Computed values

## Zn$_{25}$Cd$_{2}$ (space group P1, No. 1), dopant pair: middle
PBEsol results
remark: doubtful: the reference from which the result counts may be unsound
defect–defect interaction energy (negative if attractive): -0.065 eV

## Mg$_{6}$FePd$_{5}$In$_{2}$ (space group C2/m, No. 12), widely separated impurity pair
SOGGA results
remark: doubtful: it includes the strain energy of another functional's geometry
defect–defect interaction energy (negative if attractive): 0.066 eV

## PdPt$_{11}$Te$_{6}$ (space group Cm, No. 8), dopant pair: middle
optB88-vdW results
remark: doubtful: it includes the strain energy of another functional's geometry
defect–defect interaction energy (negative if attractive): 0.222 eV

## Zn8BS9 (space group Cm), middle pair
r²SCAN+D3(BJ) results
defect–defect interaction energy (negative if attractive): -0.296 eV

## Pb$_{4}$Cd$_{2}$Sn$_{2}$AsTe$_{7}$ (space group Cm, No. 8), dopant pair: middle
PBEsol results
defect–defect interaction energy (negative if attractive): 0.017 eV

## Zn$_{8}$CdSe$_{9}$ (space group Cm, No. 8), near configuration
rVV10+U results
remark: doubtful: it includes the strain energy of another functional's geometry
defect–defect interaction energy (negative if attractive): 0.087 eV

## Ag$_{9}$PdCu$_{6}$ (space group R3m, No. 160), dopant pair: middle
MACE-MPA-0 (machine-learned potential) results
defect–defect interaction energy (negative if attractive): 0.001 eV

## ZrV$_{7}$C$_{4}$S$_{4}$ (space group C2/m, No. 12), near configuration
LDA results
remark: doubtful: it includes the strain energy of another functional's geometry
defect–defect interaction energy (negative if attractive): -0.111 eV